At the PBEsol+DMFT at 600 K with a fixed double counting level, Co2MgSi [No. 123] shows a magnetic ions' share of the states at the poorer edge of the gap by DMFT, taken as 0 if there is no gap or a wide band sets it of 0.00 %.
According to PBEsol+DMFT at 600 K with a fixed double counting, paramagnetic, Fe5Mn [No. 123] (double counting: fixed, bands: pbesol, kelvin: 600) has a paramagnet's gap by DMFT of 0.0 eV, a lasting local moment by DMFT of 2.92 μB and a largest instantaneous local moment along one axis by DMFT of 3.28 μB.
At the r²SCAN level, Gd2AgTl [Fm-3m] shows a largest atomic moment of 7.29 μB, a magnetisation of 0.00 T, a size of the spin polarisation at Fermi level of 0.00 % and a lead of parallel spins over the best other order of -20 meV per magnetic atom.
At the r2SCAN+rVV10 level, Li2ZnSiTe4 [I-4] shows a density of 4.45 g/cm³, an energy above competing phases of 3 meV/atom and a cohesive energy of 3.08 eV/atom.
At the r2SCAN+DMFT at 600 K with a fixed double counting level, Fe5Ge2 [C2/m] shows a magnetic ions' share of the states at the poorer edge of the gap by DMFT, taken as 0 if there is no gap or a wide band sets it of 0.00 % and a mean lasting moment of the Fe atoms by DMFT of 1.53 μB.
At the G0W0 from r2SCAN, before the exciton level, GaIS [No. 29] shows a theoretical band gap by G0W0, before the exciton of 3.80 eV.
According to r²SCAN, AgCuCdSiS4 [I-4] has a volume of 20.6 Å³/atom.
According to PBEsol+DMFT at 600 K with no 4f levels on tetravalent Ce, CeCrN2 [No. 62] has an instantaneous local moment by DMFT of 3.181 μB and a lasting local moment by DMFT of 2.88 μB.